Simulation summary

LaIrSi (P4/nmm, tetragonal) / GGA-PBEsol / heat of formation: -0.97 eV/atom
Au3Ga3SSe5 (Cm, monoclinic) / r²SCAN+D3(BJ) / heat of formation: -0.30 eV/atom
TlGa4AlSb6 (P3m1) / rev-vdW-DF2 / heat of formation: -0.06 eV/atom
RhLiCu4 (F-43m, cubic) / PET-MAD-S 1.6 (machine-learned potential) / heat of formation: 0.02 eV/atom
Cu5InF8 (I-4) / BLYP (remark: doubtful: it includes the strain energy of another functional's geometry) / heat of formation: -1.46 eV/atom
SrAgPO4 (Cmcm, orthorhombic) / HSE / heat of formation: -2.27 eV/atom
Cu2InAlS2Se2 (P1) / MACE-MPA-0 (machine-learned potential) / heat of formation: -0.59 eV/atom
Ba2BN2I (R-3m, rhombohedral) / PET-OMAD-S (machine-learned potential) / heat of formation: -1.34 eV/atom